First-principles data

Q: What does PBEsol give for a Ga_Zn center in AuCu2Zn in Pmm2 (1 in 8)?
A: The density of states within about 0.4 eV of the Fermi level is 0.292 states/eV per atom.

Task: estimate the r2SCAN+SOC result for Ge2InYb2 in P4/mbm (remark: doubtful: the average over energy may be far from the value at the Fermi level itself, and can even change the other way).
Answer: density of states within about 0.4 eV of the Fermi level 3.896 states/eV per atom

Q: What does HSE06 give for a neutral V_Si center in CuLa2Si in R3m (32-atom cell)?
A: The density of states within about 0.4 eV of the Fermi level is 0.696 states/eV per atom.

Q: What does HSE06 give for a neutral V_N center (site 3 of 4) in HfN7Zr6 in C2/m (28-atom cell)?
A: The density of states within about 0.4 eV of the Fermi level is 0.279 states/eV per atom.

Q: What does LDA give for AlLa3O in Pm-3m?
A: The density of states within about 0.4 eV of the Fermi level is 0.595 states/eV per atom.

Task: estimate the r2SCAN result for a P_As center in As3CS3Sc8 in R-3m (1 in 6).
Answer: density of states within about 0.4 eV of the Fermi level 0.497 states/eV per atom

Q: What does r2SCAN give for a Hf_Ta center (site 1 of 2) in Mo13Ta3 in Amm2 (1 in 6)?
A: The density of states within about 0.4 eV of the Fermi level is 0.494 states/eV per atom.

Task: estimate the r2SCAN result for Cu3Ni in C2/m (remark: doubtful: the average over energy may be far from the value at the Fermi level itself, and can even change the other way).
Answer: density of states within about 0.4 eV of the Fermi level 0.472 states/eV per atom

Q: What does MS-PBEl give for In6La5Y in Immm?
A: The density of states within about 0.4 eV of the Fermi level is 0.678 states/eV per atom.

Task: estimate the BLYP result for Ag substituting for Au (5-fold site) in Ba2Au3Zn4Ge in P-4m2 (6.67% Ag).
Answer: density of states within about 0.4 eV of the Fermi level 0.479 states/eV per atom

Q: What does LDA give for a neutral La interstitial in LaHf2Ir2 in I4/mmm (25-atom cell)?
A: The density of states within about 0.4 eV of the Fermi level is 0.698 states/eV per atom.

Q: What does r2SCAN+SOC give for B2Bi2Rh6Sn3 in P-62m?
A: The density of states within about 0.4 eV of the Fermi level is 0.407 states/eV per atom.

Q: What does r2SCAN+SOC give for CaPd2Ag4 in I4/mmm?
A: The density of states within about 0.4 eV of the Fermi level is 0.313 states/eV per atom.

Task: estimate the HSE06 result for a neutral Mg_Ag center (site 3 of 3) in Ag3Mg in C2/m (32-atom cell).
Answer: density of states within about 0.4 eV of the Fermi level 0.235 states/eV per atom

Task: estimate the r2SCAN+SOC result for a Ga_Au center in Au2Nb3 in I4/mmm (1 in 10).
Answer: density of states within about 0.4 eV of the Fermi level 0.581 states/eV per atom

Q: What does PBEsol give for Al4CoNi3 in Cmmm?
A: The density of states within about 0.4 eV of the Fermi level is 0.516 states/eV per atom, the spin polarisation near the Fermi level is -1.31 % and the largest spin moment on one atom is 0.360 μB.

Task: estimate the r2SCAN result for InLa2Rh2 in Cmce.
Answer: density of states within about 0.4 eV of the Fermi level 0.716 states/eV per atom

Q: What does PBEsol give for a neutral Sc_Al center in Al2HfSc9 in P4/mmm (24-atom cell)?
A: The density of states within about 0.4 eV of the Fermi level is 1.352 states/eV per atom.

Q: What does HSE06 give for a Cu_Au center in Au2Ga2Zn in P63/mmc (1 in 12)?
A: The density of states within about 0.4 eV of the Fermi level is 0.322 states/eV per atom.

Q: What does PBEsol give for a Pd_Rh center in Co4IrRh2 in C2/m (1 in 10)?
A: The density of states within about 0.4 eV of the Fermi level is 1.401 states/eV per atom, the spin polarisation near the Fermi level is -19.11 %, the net spin moment of the cell is 36.27 μB and the largest spin moment on one atom is 1.743 μB.

Q: What does HSEsol give for Sc2RhGeSi in C2/m?
A: The density of states within about 0.4 eV of the Fermi level is 0.404 states/eV per atom.

Task: estimate the r2SCAN+SOC result for a neutral V_Y center (site 4 of 4) in BiC4Y8 in C2/m (26-atom cell).
Answer: density of states within about 0.4 eV of the Fermi level 0.563 states/eV per atom

Task: estimate the HSE06 result for a neutral V_Co center in CCoLa in P42/mmc (24-atom cell).
Answer: density of states within about 0.4 eV of the Fermi level 0.321 states/eV per atom

Q: What does HSE06 give for a neutral V_Si center (next to 2 Hf, 2 Si and 5 Ti) in ordered Hf0.25Ti0.75Si in Pmc21 (32-atom cell)?
A: The density of states within about 0.4 eV of the Fermi level is 0.395 states/eV per atom.